{"formula": "monoclinic Rb4Si2GeCS2", "sg": "Cm", "case": "+1.6% axial strain in the [100] direction", "xc": "DFT (PBE)", "remark": "doubtful: the result may have an error that comes from the set-up or the analysis", "hole mass (harmonic mean over directions) [m_e]": 2.498}
{"formula": "HfSSe", "case": "freestanding sheet", "xc": "DFT (PBEsol)", "mean in-plane Young's modulus of the sheet [N/m]": 74.26}